We ran GGA-PBEsol on CuUCsSe3 [Cmcm, No. 63] (under biaxial strain of +1% in the (100) plane) and found that its magnetization M is 0.33 μ_B/atom.
When Pt7Fe2 [P-31m, No. 162] (uniaxial strain ∥ [0001]: +1.5%) is calculated with MS2, the magnetization M is 0.97 μ_B/atom.
When Cr2Br7Cl [Cm] (on the lattice of Mo2Br7Cl) is calculated with GGA-PBEsol, the magnetization M is 0.40 μ_B/atom.
When MnLiAs [P4/nmm, No. 129] is calculated with GGA-PBEsol (remark: not the ground state), the magnetization M is 0.54 μ_B/atom.
When FeGe2F6 [P-1, No. 2] (under biaxial strain of -1% in the (001) plane) is calculated with optPBE-vdW, the magnetization M is 0.44 μ_B/atom.
We ran DFT-LDA on Ni2Cu [P-3m1] and found that its magnetization M is 0.28 μ_B/atom.
We ran r²SCAN on Pd2Pt3Fe2 [C2/m, No. 12] and found that its magnetization M is 1.16 μ_B/atom.
When VTi2HfN4 [Cm, No. 8] is calculated with r²SCAN, the magnetization M is 0.00 μ_B/atom.
We ran r²SCAN-L on CrV2S4Se2 [P3m1, No. 156] and found that its magnetization M is 0.20 μ_B/atom.
We ran DFT-LDA on IrCo [P3m1, No. 156] and found that its magnetization M is 0.75 μ_B/atom.
When Cr3Ti2Zr2N7 [R3m, No. 160] is calculated with r²SCAN, the magnetization M is 0.51 μ_B/atom.
We ran r²SCAN on Pt2Rh3Co3 [Pmm2, No. 25] and found that its magnetization M is 1.20 μ_B/atom.